Crystal, Symmetry, System, observed, Method, Remark, net magnetization [μB/atom]
intermetallic MnAu5, P-62m, +6.75% shear deformation between [0001] and [1-100], -, r2SCAN+rVV10, -, 0.75
silver gold cobalt oxide Ag2AuCoO4, Pm, same cell size and shape as Na2AuCoO4, -, r2SCANh, -, 0.00
TiAlO3, R-3, -0.5% biaxial strain in the (0001) plane, -, r2SCAN+D3(BJ)-ATM, -, 0.20
intermetallic YbNi4Au, F-43m, -, -, DFT (r2SCAN), 4f moments left out, 0.35
zinc nickel oxide Zn5NiO6, C2/m, +3% shear deformation between [100] and [010], -, M08-HX, -, 0.17
MnAu2Ga, Fm-3m, +1.2% uniaxial strain along [110], -, SCAN+rVV10, -, 1.04
intermetallic FePd2Cu, P4/mmm, -, -, r2SCAN+SOC, -, 0.94
iron cobalt platinum boride FeCo2PtB2, Fmm2, -, -, DFT-PBEsol, -, 0.69
vanadium molybdenum selenide VMoSe4, P-6m2, -, -, HSE12s, -, 0.17
intermetallic FePt2Ni, P4/mmm, under uniaxial strain of -0.75% in the [001] direction, -, hybrid DFT (HSE06), -, 1.42
intermetallic Co3Al2, R-3m, -, -, hybrid DFT (HSE06), -, 1.00
cesium rubidium manganese oxide CsRb2MnO4, I-4, -, -, WC, -, 0.25
intermetallic Co2CuAl, Fm-3m, same cell size and shape as Rh2CuAl, -, WC, -, 0.37
RuNO2F6, Cmmm, P = 4.5 GPa, -, r2SCAN+rVV10, -, 0.30
copper silver cobalt bromide CuAgCoBr4, I-4, under uniaxial strain of -1.5% in the [110] direction, -, r2SCAN+rVV10, -, 0.43
Gd3CuAg2O6, C2/m, -, -, hybrid DFT (HSE06), -, 1.75
Hf2VSSe5, P3m1, same cell size and shape as Hf2SnSSe5, -, rVV10, -, 0.12
paramontroseite VO2, -, -, -, r2SCAN+SOC, -, 0.33
vanadium thallium fluoride VTlF3, Pm-3m, -, -, hybrid DFT (HSE06), -, 0.00
vanadium chromium selenide V3CrSe8, P-3m1, -, -, DFT (LDA), -, 0.12
BaSrLaRuO6, R3, under uniaxial strain of +3% in the [11-20] direction, -, PBEsol+SOC, not the ground state, 0.30
CeScSi, I4/mmm, -, -, DFT (r2SCAN), doubtful: the cell isn't fully relaxed, 0.66
D019 WCo3, P63/mmc, +1.5% biaxial strain in the (10-10) plane, -, DFT-PBEsol, -, 0.21
Ta2VFe3, R-3m, -, -, DFT (r2SCAN), doubtful, 0.92
MnAu, P4/mmm, -, -, DFT-PBEsol, -, 0.00
Au2MnGeS4, I-4, same cell size and shape as Ag2MnGeS4, -, DFT (LDA), -, 0.00
2H-VTe2, -, -, -, MS0, -, 0.33
Mn3Ga, Fm-3m, -, "Mn3Ga (cubic D0_3, Fm-3m): saturation moment per atom 0.133 μB (film, 300 K, on V-buffered MgO, possible atomic disorder)", DFT-PBEsol, -, 0.01
iron platinum boride FePt3B2, Fmm2, same cell size and shape as FeNi3B2, -, hybrid DFT (HSE06), -, 0.43
Re2SSeTe2, P3m1, -, -, DFT (r2SCAN), doubtful, 0.22
AgMnO2, C2/m, -2% biaxial strain in the (100) plane, -, optB86b-vdW+SOC, not the ground state, 1.00
chromium palladium nickel phosphide CrPd2Ni3P3, Amm2, -, -, DFT-PBEsol, -, 0.16